First-principles data

| compound | system | theory | remark | Ru 3d5/2 BE shift from the substrate signal [eV] |
|---|---|---|---|---|
| clean (110)-oriented RuAl surface | surface Ru atom (bonded to H, 6 Al and 4 Ru, and to C of the adsorbate; 0.1 Å above the adsorbate-free surface's top heavy atom; one of 3 alike) beside reacted (benzene)(1,3-cyclohexadiene)ruthenium (split into C12H13Ru (on Al and Ru) and H (on Ru)), coverage 1.00 per nm² | PBEsol ΔSCF on r2SCAN+rVV10 geometries | its lab check passed, but had no case like this; other products may be lower | 0.35 |